Within r²SCAN, a Ga atom (bonded to 5 O; 3.68 Å from the defect) at an O vacancy (charge 0; the missing O was bonded to 1 Ga and 3 Zn; nearest metals Ga at 1.5 Å, Zn at 1.5 Å, Zn at 2.6 Å, Zn at 2.7 Å and Ga at 3.6 Å) in amorphous InGaZnO4 (remark: not checked against measurements; a learned potential made the glass; with the core hole its sign may differ) is found to have a ΔE_B(Ga 1s, initial state) with respect to the pristine-film Ga average of 0.03 eV and an initial-state chemical shift of the Ga 1s XPS binding energy from the same atom's defect-free value of 0.12 eV.
gaseous RuI2(CO)2 (name: dicarbonyldiiodoruthenium) was studied in ωB97X-D3(BJ), where its Hirshfeld charge on Ru equals 0.35 e, its Hirshfeld net atomic charge on each iodine equals -0.20 e and its Hirshfeld fragment charge of each CO ligand equals 0.02 e.
gaseous Ir(MeCp)⁺ (cation of: (methylcyclopentadienyl)iridium) was studied in ωB97M-V//ωB97X-D3(BJ), where its multiplicity of the most stable spin state equals 2.
Within r2SCAN+rVV10, a metal-ferroelectric-metal stack of (111)-oriented Pca2_1 HfO2 and Si-terminated NiSi2(111) at zero bias (thickness = 6 cation planes, misfit strain applied to the fluorite-type NiSi2 electrodes, abrupt interfaces and a single domain assumed, polarization w.r.t. nonpolar cubic fluorite) (remark: not checked against measurements; the electrode is strained by up to 6.5%) is found to have an out-of-plane zero-field polarization of the structure at the film center, relative to cubic fluorite of 37.0 μC/cm2, an electric displacement field at the center of the film of 38.5 μC/cm2 and an out-of-plane strain at the film center relative to bulk with the same in-plane lattice parameters of 0.0 %.
NaTl-type LiAl (single-crystalline, (001) top surface, I ∥ [110], specularity parameter p = 0 at all surfaces) was studied in r2SCAN + a Boltzmann size-effect model (remark: not checked against measurements; its bulk resistivity comes from a calculation that missed its lab check), where its resistivity at 295 K for a film thickness of 5 nm equals 80.1 μΩ-cm, its resistivity at 295 K for a film thickness of 10 nm equals 61.4 μΩ-cm and its resistivity at 295 K for a film thickness of 20 nm equals 50.4 μΩ-cm.
SiMe2(NMe2)2 adsorbed on bare β-Mo2N(001) (0.69 intact molecules per nm²) was studied in vdW-DF2 (remark: the same calculation in r2SCAN+rVV10 missed its lab check; the surface is metastable, as it has a lower form), where its adsorbate binding energy E_b (more negative = stronger binding) equals -1.17 eV.
Within PBEsol, randomly placed interstitial N atoms in Ru in P63/mmc (6.2 per 100 lattice sites) is found to have a calculated density of 12.3 g/cc and a relative volume difference from the pristine crystal with the same number of sites (uncertain by 0.5 percentage points or more) of 3.6 %.
A neutral Mg atom on Ga's site in clean GaN(10-10) surface (1.32 nm² supercell) was studied in RPBE//r2SCAN+rVV10 (remark: r2SCAN+rVV10 missed its lab check; a carrier lies partly on the slab's underside; may include the trapping of the dopant's carrier), where its surface segregation energy from the 6th atomic layer, negative if favorable equals -0.84 eV, its segregation energy, 6th atomic layer → 2nd atomic layer (negative = favourable) equals 0.16 eV, its segregation energy from the 6th to the 3rd atomic layer, negative if favorable equals -0.30 eV and its segregation energy from layer 6 to layer 4, negative if favorable equals -0.02 eV.
Within HSE06 on r2SCAN+rVV10 geometries, the polar Pca2₁ phase of Hf0.5Zr0.5O2 with 12.5 cat.% Al and compensating vacancies on 3.12% of O sites (stress-free, single Hf14Zr14Al4O62 special quasirandom structure, collective polarization reversal through the nonpolar tetragonal intermediate) (remark: not checked against measurements; the polar phase is strongly distorted; a more distorted form of the stress-free polar phase is lower; the tetragonal structure is distorted; the reversed state isn't stable) is found to have a barrier for reaching the tetragonal structure of 2.0 meV per formula unit.
the gas-phase dissociation Si(SiMe3)Cl3 → SiCl3 + SiMe3 was studied in PBE0-D3(BJ)//ωB97X-D3(BJ) (remark: not checked against measurements), where its D_0 equals 3.47 eV.
cubic Li2AgSn in F-43m ((001)-oriented single crystal, current in the (001) plane at 90° to [110], completely diffuse boundary scattering at the surfaces) was studied in r2SCAN + a Boltzmann size-effect model (remark: not checked against measurements; its bulk resistivity comes from a calculation that missed its lab check), where its resistivity at 295 K for a film thickness of 5 nm equals 19.8 μΩ-cm, its resistivity at 295 K for a film thickness of 10 nm equals 14.9 μΩ-cm and its resistivity at 295 K for a film thickness of 20 nm equals 12.0 μΩ-cm.
Within r²SCAN, an In atom (bonded to 5 O; 3.67 Å from the defect) at an O vacancy holding two H (charge 0; as two H on metals; the missing O was bonded to 3 In and 1 Ga; nearest metals Ga at 1.8 Å, In at 2.3 Å, In at 2.7 Å, In at 2.7 Å and In at 3.4 Å) in amorphous In-Ga-Zn-O (In:Ga:Zn = 3:1:1) (remark: such values missed their lab check, which had only other elements; a learned potential made the glass) is found to have a ¹¹⁵In quadrupole coupling C_Q (eQV_zz/h) of -301 MHz and an electric-field-gradient (EFG) asymmetry η of 0.56.
Within PBEsol, skutterudite-type NiSb3 (crystal structure from r2SCAN) is found to have a Sharvin conductance per unit area through the (001) plane of 0.406 ×10¹⁵ S/m², a Sharvin conductance per unit area through the (110) plane of 0.439 ×10¹⁵ S/m² and a Sharvin conductance per unit area through the (111) plane of 0.450 ×10¹⁵ S/m².
the reaction SiBr2* → SiBr* + Br* on Mo(111) was studied in harmonic transition-state theory on RPBE//rev-vdW-DF2 (remark: a reactant or product has no intact minimum; further bonds break past the saddle), where its decadic logarithm of the forward rate coefficient in s⁻¹ at 200 °C equals 12.0, its decadic logarithm of the forward rate coefficient in s⁻¹ at 300 °C equals 12.1, its decadic logarithm of the forward rate coefficient in s⁻¹ at 400 °C equals 12.1 and its log10 of the probability of reaction per surface impingement from the gas at 300 °C equals 0.0.
aqueous [Ge(OH)4] (tetrahedral, singlet) was studied in B3LYP-D4/C-PCM with no outer waters, where its largest harmonic wavenumber equals 3780 1/cm.
A Zn atom (bonded to 4 O at 1.97 to 2.09 Å) in non-crystalline In-Zn oxide of metal composition In:Zn = 1:5 (sample 2, generated by quenching, no defect introduced) was studied in r²SCAN (remark: such values missed their lab check; a learned potential made the glass), where its zinc-67 quadrupolar coupling C_Q equals 21.2 MHz and its electric-field-gradient (EFG) asymmetry η equals 0.49.
Within PBEsol, the polar Pca2₁ phase of ZrO2 with 9.38 cat.% Co and compensating vacancies on 4.69% of O sites (unstressed, disorder represented by a single Zr29Co3O61 quasirandom cell) (remark: the gap is narrow, which makes responses unsure) is found to have a mean static relative permittivity at constant strain of 25.1, a static dielectric constant along the long a axis at fixed strain of 22.7, an ε_22^S (static) of 25.8 and a static relative permittivity ε_r along the polar c-axis at constant strain of 26.8.
Within LDA, HfO2 (polar orthorhombic, Pca2_1) co-doped with Y on 12.5% and Ti on 6.25% of cation sites, with charge-compensating vacancies on 3.12% of the O sublattice (σ = 0, Hf26Y4Ti2O62 SQS (one configuration), monodomain, direction 1 = longest axis, direction 3 = +P defined from the fluorite structure) (remark: not checked against measurements; the polar phase is strongly distorted) is found to have an elastic stiffness constant C11 of 376 GPa, an elastic stiffness constant C22 of 405 GPa, an elastic stiffness constant C33 of 403 GPa, an elastic stiffness constant C23 of 141 GPa, an elastic stiffness constant C13 of 123 GPa and an elastic stiffness constant C12 of 158 GPa.
An O atom (bonded to 4 In at 2.12 to 2.27 Å) in amorphous In-Zn oxide (In:Zn = 5:1) (defect-free, quenched sample 2) was studied in r²SCAN (remark: such values missed their lab check; a learned potential made the glass), where its oxygen-17 quadrupolar coupling C_Q equals -2.18 MHz and its electric-field-gradient (EFG) asymmetry η equals 0.52.
Within RPBE//r2SCAN+rVV10, the reaction SiH2CH3* + H* → SiH2* + CH4(g) (elimination from an adsorbed fragment; the group's CH3 leaves with the other site's H) at two bonded surface atoms (Ge-SiH2CH3 and Ge-H) on H-terminated Si(110) (except at the reaction site) (cell area 1.25 nm²) (remark: not checked against measurements; the path's product lies well above the lowest) is found to have an activation barrier for the reverse reaction, starting from the adsorbed products of 1.10 eV.
Co at the Σ17 (410)[001] symmetric tilt grain boundary in fcc Cu (one solute atom per 0.79 nm²) was studied in PBEsol (remark: the same calculation in r2SCAN missed its lab check), where its E_seg,min (from a bulk Cu substitutional site, negative if bound) equals 0.19 eV.
Within HSE06-D3(BJ)//r2SCAN+rVV10, bis(cyclopentadienyl)dimethylhafnium adsorbed on a full inhibitor layer of bis(dimethylamino)dimethylsilane (bound by SiMe2(NMe2)2 + H* → SiC4H12N* + C2H7N; 1.7 per nm²) on a-HfO2 with an OH site density of 6.7 sites/nm² (surface cell area 1.19 nm²) (remark: not checked against measurements; one patch of a glass that a learned potential made) is found to have a molecular adsorption energy, E(surface + molecule) − E(surface) − E(molecule) of -0.74 eV.
An O atom (bonded to 2 In and 1 Ga; 3.73 Å from the defect) at interstitial H (charge -1; as a hydroxyl; nearest metals Zn at 2.5 Å, Zn at 2.6 Å, Ga at 2.7 Å, In at 2.8 Å and Ga at 3.0 Å) in amorphous In-Ga-Zn oxide (In:Ga:Zn = 2:1:1) was studied in r²SCAN (remark: not checked against measurements; a learned potential made the glass; the structure isn't a minimum in HSE06; metals trap two of the electrons, and in HSE06 such forms are almost never as stable as charge +1; includes a lasting rearrangement of the glass; without the cell's charged background, about 0.2 eV higher per unit of positive charge; with the core hole its sign may differ), where its ΔE_B(O 1s, initial state) with respect to the pristine-film O average equals -0.02 eV and its initial-state chemical shift of the O 1s XPS binding energy from the same atom's defect-free value equals 0.01 eV.
Within DLPNO-CCSD(T)/CBS//B3LYP-D4 plus ωB97M-V/SMD solvation, the aqueous cleavage of the Si-H bond of SiH(SiH3)2-H (a cluster model of silicon) by HF with H3O⁺ (3 further explicit waters, etchant at 1 mol/L, its parts already together, direct path with no adduct) (remark: this method missed its lab check; the change with temperature is unreliable) is found to have a log10 of the reaction rate per bond in 1/s from the Eyring equation at 80 °C with the preassociated etchant complex at 1 M of -5.2.